Within r2SCAN+rVV10, Sc₂AlN₃ (Immm) (under biaxial strain of +1.5% in the (001) plane) is found to have a directionally averaged hole effective mass (harmonic mean) of 0.413 mₑ, a ΔE vs. the undeformed cell of 7.353 meV atom⁻¹ and a mean biaxial stress (tension positive) of 7.525 GPa.

W₂Mo₂S₅Se₃ (Cm) ([001], [010] shear strain component = +2.25%) was studied in GFN1-xTB (tight binding), where its directionally averaged hole effective mass (harmonic mean) equals 1.013 mₑ, its ΔE vs. the undeformed cell equals 1.929 meV atom⁻¹ and its shear stress σ_s equals 1.529 GPa.

Within vdW-DF-C09, Ge₂TeSe (Pmc2₁) is found to have a directionally averaged hole effective mass (harmonic mean) of 0.279 mₑ.

Within LDA, Si3N4 (Fd-3m) (on the lattice of Ge3N4) (remark: doubtful) is found to have a directionally averaged hole effective mass (harmonic mean) of 0.807 mₑ.

Within GFN1-xTB (tight binding), GeSi₅N₈ (Pm) (under biaxial strain of -4.5% in the (001) plane) (remark: doubtful) is found to have a directionally averaged hole effective mass (harmonic mean) of 2.415 mₑ.

InB₃N₃P (Pmm2) was studied in r2SCAN+D3(BJ) (remark: doubtful), where its directionally averaged hole effective mass (harmonic mean) equals 0.560 mₑ.

Within PBE, Mg2Cd2SSeTe2 (Pmm2) (+1% biaxial strain in the (001) plane, other dimensions held) is found to have a directionally averaged hole effective mass (harmonic mean) of 0.312 mₑ, a ΔE vs. the undeformed cell of 1.413 meV atom⁻¹ and a mean biaxial stress (tension positive) of 0.870 GPa.

KFeSe₂ (C2/c) (under biaxial strain of -0.75% in the (001) plane) was studied in PBEsol (remark: doubtful: the gap is so narrow that the bands may be inverted), where its directionally averaged hole effective mass (harmonic mean) equals 0.947 mₑ.

In2GaAlO6 (P-6m2) was studied in PBE, where its directionally averaged hole effective mass (harmonic mean) equals 1.775 mₑ.

delafossite LuAgO2 (R-3m) was studied in PBEsol (remark: doubtful), where its directionally averaged hole effective mass (harmonic mean) equals 0.698 mₑ.

GaBO₂Te (Cc) was studied in PBEsol, where its directionally averaged hole effective mass (harmonic mean) equals 0.406 mₑ.

Within PBEsol, Sc₂GeSiO₇ (Cm) (under biaxial strain of +2.4% in the (010) plane) is found to have a directionally averaged hole effective mass (harmonic mean) of 2.362 mₑ.